DFT results

clean 4H-SiC (11-20), C atom (in C4H12NSi; bonded to 3 H and Si; one of 2 alike) of reacted SiMe3(NMe2) (split into C4H12NSi (on C and Si) and CH3 (on Si)), at a coverage of 0.93/nm² by r2SCAN ΔSCF on r2SCAN+rVV10 geometries (remark: not checked against measurements; other products may be lower) → XPS chemical shift of C 1s with respect to C bonded to 3 H and one Si in gaseous (dimethylamino)trimethylsilane 0.38 eV, C 1s BE shift (initial-state only, vs. C bound to 3 H and Si in TMSDMA gas) 1.78 eV, relaxation contribution to the C 1s XPS chemical shift (referenced to C with 3 H and one Si as bonded neighbors in TMSDMA vapor) -1.40 eV
amorphous InZnO_x (In/Zn = 1/5), O atom (bonded to 4 Zn; 2.84 Å from the defect) at interstitial H (charge +1; as a hydroxyl; nearest metals Zn at 2.4 Å, Zn at 2.4 Å, Zn at 2.5 Å, Zn at 2.6 Å and Zn at 2.7 Å) by r2SCAN (remark: not checked against measurements; a learned potential made the glass; includes a lasting rearrangement of the glass; without the cell's charged background, about 0.2 eV higher per unit of positive charge; with the core hole its sign may differ) → O 1s binding energy shift without final-state effects, relative to the O average in the defect-free film 0.01 eV, initial-state O 1s core-level binding energy shift relative to the same atom in the defect-free structure -0.05 eV
the reaction Al(CH3CH(CH2)CH3)3Cl* → Al(CH3CH(CH2)CH3)2Cl* + CH3CH(CH2)CH3* on Al-terminated D023-ZrAl3(110) by harmonic transition-state theory on rev-vdW-DF2 (remark: this method missed its lab check on barriers; the barrier may be too low, as DFT didn't follow the whole path) → log10(kf/s⁻¹) at 200 °C 9.5, log10(kf/s⁻¹) at 300 °C 10.3, log10(kf/s⁻¹) at 400 °C 10.8, base-10 logarithm of the per-site reverse rate constant in s⁻¹ at 300 °C and unit coverages 4.9
amorphous GaZnO_x (Ga/Zn = 1/5), O atom (of those within 4 Å) whose 1s level changes most at an O vacancy (charge 0) by r2SCAN with a full core hole (remark: such values missed their lab check; a learned potential made the glass; some sites include a lasting rearrangement of the glass) → site-averaged O K-edge XANES onset energy (28 sites, 0.25 Mb cross-section criterion, 1 eV broadening, energy scale aligned with the measured ZnO peak) 531.90 eV, photon energy at which the O K-edge absorption cross-section rises to 0.25 Mb (lowest of 28 sites, 1 eV broadening, calibrated on the experimental ZnO peak) 531.16 eV, upper end of the range of oxygen K-edge onsets across 28 sites (defined at 0.25 Mb, 1 eV spectral broadening, energy axis calibrated with the measured ZnO peak) 532.68 eV, spread (1 s.d.) of the X-ray absorption onset at the oxygen K edge among 28 sites 0.38 eV, mean O K-edge onset energy of the 8 sites coordinated by 1 Ga and 2 Zn (at a cross section of 0.25 Mb, 1 eV broadening, aligned to the experimental ZnO peak) 531.86 eV, mean O K-edge onset energy of the 6 sites coordinated by 1 Ga and 3 Zn (at a cross section of 0.25 Mb, 1 eV broadening, aligned to the experimental ZnO peak) 532.26 eV
initially bare TiN(100), with N replaced by O at 2.8 per nm², recoil ejection of TiO from the surface, outward-normal kick to the whole TiO group incl. shared ligands, 3 Ti-N, 1 Ti-O and 4 O-Ti bonds to the surface, Ti 0.22 Å below the highest atom, 0.71 nm² cell, 0 K by r2SCAN → avg. Bader charge (bonded N neighbors, pre-kick) -1.76 e, avg. Bader charge (bonded O neighbors, pre-kick) -1.42 e, avg. Bader charge (bonded Ti neighbors, pre-kick) 1.74 e
amorphous oxide with a metal composition of In:Ga:Zn = 1:3:6, O atom (bonded to 1 Ga and 3 Zn at 1.92 to 2.09 Å), quenched sample no. 7, free of defects by r2SCAN (remark: such values missed their lab check; a learned potential made the glass) → C_Q (e²qQ/h) of ¹⁷O 2.37 MHz, quadrupolar asymmetry 0.21
the aqueous cleavage of the Ta-O bond of TaO(OH)2-OTaO(OH)2 (a cluster model of Ta2O5) by OH⁻, 1 further explicit water, etchant at 1 mol/L, hydrolysis by B3LYP-D4/C-PCM (remark: this method missed its lab check; the metal has fewer neighbors than in many solids, so may react far more easily than its film; the metal may hold too few waters; with so few waters the barrier may be far off; ωB97M-V's barriers on metals are below measured ones; forms with a further bridge, which can be much lower, were left out) → G(top) − G(bottom) at 25 °C for the two points that set the ωB97M-V barrier 36.2 kJ mol⁻¹
bare Ir(111), O atom (bonded to C and Ti, and to Ir of the surface; one of 3 alike) of intact adsorbed Ti(OMe)4, coverage 0.98 per nm² by r2SCAN on r2SCAN+rVV10 geometries → Bader effective charge of oxygen in the ground state -1.11 e, net Bader charge of the core-ionized oxygen atom, core-hole charge included -0.72 e, extra electrons in the adsorbate's Bader volumes with the core hole relative to the ground state (overestimate of charge transfer) 0.59, max–min spread in initial-state O 1s chemical shifts among like atoms 0.33 eV